[DFT-r2SCAN] rhombohedral Pt3AuSi6 (space group R-3m): nearest-neighbour bond length d(Pt–Si) = 2.41 angstrom, nearest-neighbour bond length d(Pt–Au) = 2.69 angstrom
[DFT-r2SCAN] monoclinic Na3BP2 (space group P21/c): nearest-neighbour bond length d(B–P) = 1.77 angstrom, nearest-neighbour bond length d(Na–B) = 2.81 angstrom, nearest-neighbour bond length d(Na–P) = 2.81 angstrom
[DFT-r2SCAN] rhombohedral CuFe2Rh3S8 (space group R3m): nearest-neighbour bond length d(Cu–S) = 2.25 angstrom, nearest-neighbour bond length d(Fe–S) = 2.27 angstrom, nearest-neighbour bond length d(Rh–S) = 2.36 angstrom
[DFT-r2SCAN] CaAg3Ga2 (space group P6/mmm): nearest-neighbour bond length d(Ag–Ga) = 2.69 angstrom, nearest-neighbour bond length d(Ca–Ga) = 3.27 angstrom
[DFT-r2SCAN] IrPSe (space group P21/c): nearest-neighbour bond length d(Ir–P) = 2.33 angstrom, nearest-neighbour bond length d(P–Se) = 2.36 angstrom
[DFT-r2SCAN] monoclinic Li2RhNpO6 (space group P21/c): nearest-neighbour bond length d(Rh–O) = 1.96 angstrom, nearest-neighbour bond length d(Li–O) = 1.99 angstrom, nearest-neighbour bond length d(Np–O) = 2.04 angstrom
[r²SCAN+U] BiFe(AsO4)2 (space group I-4m2): nearest-neighbour bond length d(As–O) = 1.69 angstrom, nearest-neighbour bond length d(Fe–O) = 2.22 angstrom, nearest-neighbour bond length d(Bi–O) = 2.32 angstrom
[DFT-r2SCAN] monoclinic Sc4SiSb (space group P21/m): nearest-neighbour bond length d(Sc–Si) = 2.70 angstrom, nearest-neighbour bond length d(Sc–Sb) = 2.89 angstrom
[r²SCAN+rVV10] triclinic Cs2TiTe2Se (space group P-1): nearest-neighbour bond length d(Ti–Se) = 2.45 angstrom, nearest-neighbour bond length d(Ti–Te) = 2.54 angstrom, nearest-neighbour bond length d(Cs–Se) = 3.77 angstrom
[DFT-r2SCAN] trigonal Yb2O2Te (space group P-3m1): nearest-neighbour bond length d(Yb–O) = 2.23 angstrom, nearest-neighbour bond length d(Yb–Te) = 3.26 angstrom
[r²SCAN+U] triclinic Mn9Al2Si8O24(OH)8 (space group P-1): nearest-neighbour bond length d(H–O) = 0.97 angstrom, nearest-neighbour bond length d(Si–O) = 1.60 angstrom, nearest-neighbour bond length d(Al–O) = 1.88 angstrom, nearest-neighbour bond length d(Mn–O) = 2.01 angstrom
[DFT-r2SCAN] marrite (AgPbAsS3): nearest-neighbour bond length d(As–S) = 2.27 angstrom, nearest-neighbour bond length d(Ag–S) = 2.47 angstrom, nearest-neighbour bond length d(Pb–S) = 2.84 angstrom
[DFT-r2SCAN] cubic In3Sn (space group Fm-3m): minimum In–In interatomic distance = 3.27 angstrom, nearest-neighbour bond length d(In–Sn) = 3.27 angstrom
[DFT-r2SCAN] orthorhombic BaZn5Ga7 (space group Imm2): minimum Zn–Zn interatomic distance = 2.61 angstrom, minimum Ga–Ga interatomic distance = 2.67 angstrom, nearest-neighbour bond length d(Zn–Ga) = 2.72 angstrom, nearest-neighbour bond length d(Ba–Ga) = 3.32 angstrom
[DFT-r2SCAN] tetragonal Zr4TiAg (space group P4/mmm): nearest-neighbour bond length d(Zr–Ti) = 2.99 angstrom, nearest-neighbour bond length d(Zr–Ag) = 3.02 angstrom
[r²SCAN+rVV10] triclinic C16H10ClCuN5O (space group P-1): nearest-neighbour bond length d(C–H) = 1.08 angstrom, minimum N–N interatomic distance = 1.16 angstrom, nearest-neighbour bond length d(C–O) = 1.29 angstrom, nearest-neighbour bond length d(C–N) = 1.30 angstrom, minimum C–C interatomic distance = 1.37 angstrom, nearest-neighbour bond length d(C–Cl) = 1.75 angstrom